Calculated properties

Crystal	System	Method	Remark	Result
amorphous HfO2 with 6.7×10¹⁴ F atoms/cm²	ligand transfer F* + SiCl4 → Cl* + SiFCl3, which hands Cl to a top Hf atom (originally bonded to 5 F and 1 O), A = 1.19 nm² per surface cell	transition-state theory on RPBE//r2SCAN+rVV10	r2SCAN+rVV10 missed its lab check on barriers; one patch of a glass that a learned potential made; the surface is metastable, as it has a lower form	log10 of the pseudo-first-order rate constant in s⁻¹ per free site, from the gas at 1 Torr and 150 °C -13.1; log10 of the pseudo-first-order rate constant in s⁻¹ per free site, from the gas at 1 Torr and 250 °C -10.5; log10 of the pseudo-first-order rate constant in s⁻¹ per free site, from the gas at 1 Torr and 350 °C -8.7
amorphous InGaZnO4	Ga atom (bonded to 4 O; 2.84 Å from the defect) at interstitial H (charge +1; as a hydroxyl; nearest metals Ga at 2.5 Å, In at 2.6 Å, In at 2.8 Å, Zn at 2.8 Å and Ga at 2.8 Å)	HSE06 on r2SCAN geometries	such values missed their lab check; a learned potential made the glass; the sign means little, as η is near 1	gallium-71 quadrupolar coupling C_Q 19.5 MHz
gaseous RuClBr3	name: tribromochlororuthenium	ωB97M-V//ωB97X-D3(BJ)	a ground state's spin is unsure	Ru 4d character of the added electron's orbital in the geometry-optimised anion 80 %; Br 4p character of the added electron's orbital in the geometry-optimised anion 9 %; Ru 5s character of the added electron's orbital in the geometry-optimised anion 7 %; √⟨r²⟩ of the excess-electron orbital at the anion's equilibrium structure 1.4 Å
bilayer of a-HfO2 on top of a-SiO2	Si atom (bonded to 3 O at 1.69 to 1.78 Å; 1.5 Å from the defect's centre; 2.1 Å into the amorphous SiO2 from the interface) at an O vacancy (charge -1; spin moment 1 μB; 3.1 Å into the amorphous SiO2 from the interface) in a stack	PBEsol ΔSCF on HSE06 geometries	atoms' shifts narrowly missed their lab check; one small model of the interface; the frozen core made Si's shifts 12% too large in test molecules	core-hole relaxation contribution to the Si 2p chemical shift vs. the defect-free a-SiO2 interior average -0.95 eV
Ga_Mo defect in a free-standing 2H-MoS2 monolayer	-	hybrid DFT (HSE06)	not checked against measurements	formation energy when neutral (from solid Ga and bcc Mo) 5.06 eV
oxygen-deficient Ga-doped rutile TiO2 (2 Ti-site Ga and 1 O vacancy in 8 f.u.)	most stable arrangement identified, P1 cell fully relaxed at 0 GPa	DFT (PBEsol)	not checked against measurements	wavenumber of the lowest-lying optic mode at the Brillouin-zone centre (23-atom cell, no LO–TO splitting) 62 cm-1; highest zone-centre optical phonon frequency in the 23-atom cell without LO-TO splitting 834 cm-1
zinc-blende ZnS(110), with one H2S for each top Zn, a third of them split into SH and H	-	PBEsol ΔSCF on r2SCAN+rVV10 geometries	its lab check passed, but had no case like this; the surface is metastable, as it has a lower form	bulk-like S 2p3/2 binding energy at about 6 Å depth (vacuum-level reference, calibrated using one measured line) 166.47 eV
(NH2 + H)/AlN(10-10) at a coverage of one NH2 on each surface Al and one H on each surface N	reaction N-AlMeCl* + NH2 → N-AlCl(CH2)* + NH3 (hydrogen abstraction by a radical; following N-H* + AlMe2Cl → N-AlMeCl* + CH4; the grafted Al is bonded to one N and one NH2 of the surface), lateral cell size 0.93 nm²	HSE06-D3(BJ)//r2SCAN+rVV10	not checked against measurements	energy of the separated products relative to the separated reactants -0.47 eV; ΔE (separated reactants → adsorbed products, before desorption) -0.74 eV; energy of desorption of the volatile reaction product 0.27 eV
Si–Mn pair (neutral atoms, isolated)	lowest-energy state found, separate α and β spatial orbitals	scalar-relativistic LDA	unlike r2SCAN's	N↑ − N↓ at 1 Å separation 1
H loss from adsorbed NH3 to give NH2* and H* on β-Mo2N(001) with Mo/N termination	-	optB88-vdW//rev-vdW-DF2	not checked against measurements; the program warned about an electronic state	reaction energy relative to isolated adsorbed species, without coadsorbate interactions -0.20 eV
reaction cod* + O* → cyclo[CH2CH2CHCHCH2CHCHCH]* + OH* on Rh(111)	cod: 1,5-cyclooctadiene	RPBE//rev-vdW-DF2	-	activation energy relative to the separately adsorbed reactants 1.18 eV
reaction MoCl4(g) + 4 SiH3Cl(g) → MoSi2(s) + 2 SiCl4(g) + 6 H2(g), per MoCl4 consumed	-	optB88-vdW//rev-vdW-DF2	this method missed its lab check, putting depositions too far uphill	reaction energy without zero-point or thermal corrections -3.95 eV; reaction free energy ΔG(T = 200 °C, p_i = 1 bar for each gas) -5.01 eV; reaction free energy ΔG(T = 300 °C, p_i = 1 bar for each gas) -5.19 eV; reaction free energy ΔG(T = 400 °C, p_i = 1 bar for each gas) -5.38 eV
a-InZnO (In:Zn = 1:2)	Zn atom (bonded to 4 O; 3.91 Å from the defect) at interstitial H (charge -1; as H on metal; nearest metals In at 1.9 Å, In at 1.9 Å, In at 3.1 Å, Zn at 3.1 Å and Zn at 3.2 Å)	LAK on r2SCAN geometries	such values missed their lab check; a learned potential made the glass; usually not the lowest form at this charge	zinc-67 quadrupolar coupling C_Q -16.6 MHz
the gas-phase dissociative electron attachment e⁻ + As(NH2) → As + NH2⁻	-	PBE0-D3(BJ)//ωB97X-D3(BJ)	not checked against measurements; a ground state's spin is unsure	thermodynamic threshold (T = 0 K) 2.10 eV
(La, W) co-doped monoclinic ZrO2 (P21/c) with 6.25% La and 3.12% W on the cation sites	zero stress, one Zr29La2WO64 special quasirandom structure (SQS)	hybrid DFT (HSE06)	not checked against measurements	calculated E_gap (counting any defect levels) 4.37 eV
decomposition of adsorbed SiI3N(C(CH3)(NCH3))(CH3) to adsorbed N,N'-dimethylacetamidinate and adsorbed SiI3 over Si-terminated NiSi2(111)	Me-amd: N,N'-dimethylacetamidinate	rev-vdW-DF2	this method missed its lab check; only an estimate, as no saddle converged	transition-state energy referenced to the vapour-phase reactant -0.66 eV